Computed values

Mg substituting for Al at the Σ5 (310)[001] symmetric tilt grain boundary in L12 Al3Sc, substituting for Al 0.9 Å from the boundary plane, one solute atom per 1.06 nm² by r2SCAN meta-GGA (remark: not checked against measurements) -> ΔE_seg from a substitutional site in bulk Al3Sc (negative = attractive) -0.29 eV